Calculated properties

## ScRh3B in Pm-3m, C substituting for B, 12.5% C
r2SCAN meta-GGA results
lattice constant a: 4.093 Å
mean distance from the doped site to its 6 nearest neighbours: 2.022 Å
change in volume per atom: -0.212 %

## epsilon-titanium monoxide, (10-11) surface plane, 9.5 Å film
r2SCAN meta-GGA results
calculated band gap: 0.00 eV

## SbAsP2 in P1, #1
PBE+D3(BJ) results
volume: 21.3 Å³ per atom

## La4Al3GaO12 in R-3
MACE-MPA-0 (machine-learned potential) results
formation energy: -3.31 eV per atom

## PdNiGe in P4/nmm, #129
DFT (PBE) results
remark: doubtful: it includes the strain energy of another functional's geometry
formation energy: -0.38 eV per atom

## 4H-silicon carbide in P6_3mc, #186, N atom occupying a C lattice site (N_{C}) (site 2 of 2), 6.25% N
r2SCAN meta-GGA results
lattice constant a: 3.073 Å
lattice constant c: 10.05 Å
mean distance from the doped site to its 4 nearest neighbours: 1.919 Å
change in volume per atom: -0.527 %

## YInSc4Ga2N8 in C222, #21
DFT (PBEsol) results
remark: doubtful: it includes the strain energy of another functional's geometry
formation energy: -1.20 eV per atom

## Hf2Sn2Se3S5 in Cm
PBE+D3(BJ) results
mean spacing of the layers: 5.871 Å

## In4AlSb5 in Cm, #8, neutral Sb-site vacancy (V_{Sb}) (site 1 of 5), 30-atom cell
DFT (PBEsol) results
mean outward shift of the defect site's first shell of neighbours: -0.558 Å
largest shift of a host atom: 0.819 Å

## Sn3Si2GeC6 in Cm, #8
PET-OMAD-S (machine-learned potential) results
formation energy: 0.48 eV per atom

## NaBiTe2 in R3m
DFT-LDA results
calculated smallest direct gap: 1.058 eV

## Ga3Al2Sb5 in R3m, #160, (11-20) surface plane, 6.6 Å film
DFT (PBE) results
electron affinity: 4.61 eV

## GaAl5 in C2/m, #12, (100) surface plane, 6.0 Å film
DFT (PBEsol) results
density of states within about 0.2 eV of the Fermi level: 0.418 states/eV per atom

## NiSbSe in P213, neutral Sb vacancy, 24-atom cell
DFT (PBEsol) results
density of states within about 0.4 eV of the Fermi level: 0.526 states/eV per atom

## InGaTe2 in R-3m, #166, (11-20) surface plane, 4.2 Å film
DFT (PBEsol) results
calculated smallest direct gap: 0.436 eV

## fluorite SrF2 in Fm-3m, (110) surface, 10.0 Å film
DFT (PBEsol) results
electron affinity: 0.81 eV

## MgSiO3 (magnesium metasilicate), (100)-cut slab, about 10 Å thick (on the ordered crystal's own axes)
vdW-DF2 results
electron affinity: 3.60 eV

## Ca2HfGeO6 in Fm-3m, #225
DFT (PBE) results
formation energy: -2.78 eV per atom

## GeSi2N4 in P2_1/m, #11, (010) surface plane, 7.4 Å film
DFT (PBEsol) results
electron affinity: 4.80 eV

## YScSi2O7 in C2, #5
DFT-LDA results
lattice constant a: 6.642 Å
lattice constant b: 8.575 Å
lattice constant c: 4.663 Å
density: 3.853 g/cm³
mean distance to the nearest neighbour: 1.720 Å
mean distance from Sc to its 6 nearest neighbours: 2.093 Å

## RbKLa2Te4 in C2/m, #12, (010) surface plane, 7.1 Å film
DFT (PBE) results
mean distance to the nearest neighbour: 3.244 Å
distance between the film's outermost nuclei: 5.265 Å
shortest distance between two atoms: 3.071 Å

## MoSeTe in R3m, sheet, 4 layers
r2SCAN+D3(BJ) results
mean distance to the nearest neighbour: 2.597 Å
height between the outermost atoms: 23.72 Å
mean spacing of the layers: 6.757 Å

## B1 magnesium sulphide, (001) surface plane, 10.4 Å film
r2SCAN meta-GGA results
ionization energy: 5.86 eV

## SnGe5Si2 in R3m, #160, Sb atom occupying a Si lattice site (Sb_{Si}) (next to 1 Si and 3 Sn), 25% Sb
DFT (PBE) results
density of states within about 0.4 eV of the Fermi level: 0.219 states/eV per atom

## Hg2ZnTe3 in C2, #5, neutral interstitial Li atom (Li_{i}), 24-atom cell, from the pure elements
WC results
remark: doubtful: it includes the strain energy of another functional's geometry
formation energy: -0.58 eV

## WMoSe2Te2 in P3m1, #156, Bi atom occupying a Te lattice site (Bi_{Te}) (site 3 of 4), 1 in 12
DFT (PBE) results
remark: doubtful: it includes the strain energy of another functional's geometry
substitution energy: 1.58 eV

## NbSSe in R3m, #160
vdW-DF-cx results
density of states within about 0.2 eV of the Fermi level: 0.910 states/eV per atom
mean Fermi velocity: 2.261 10⁵ m/s

## NbC (niobium(IV) carbide), (0001)-cut slab, about 9 Å thick, with Al for the outermost Nb
DFT (PBEsol) results
density of states within about 0.2 eV of the Fermi level: 0.267 states/eV per atom

## Li3PS4 in I-42m, (100) surface, 11.1 Å film
PBEsol0 results
electron affinity: 2.79 eV

## AlB2-type zirconium diboride, neutral Zr-site vacancy (V_{Zr}), 24-atom cell
DFT (PBEsol) results
density of states within about 0.4 eV of the Fermi level: 0.189 states/eV per atom

## PtCuAl4 in R-3m, (11-20) surface, 6.2 Å film
r2SCAN+SOC results
remark: doubtful
density of states within about 0.2 eV of the Fermi level: 0.394 states/eV per atom

## NiZnSn2 in P-3m1, #164, (10-10) surface plane, 14.7 Å film
DFT-LDA results
work function: 4.55 eV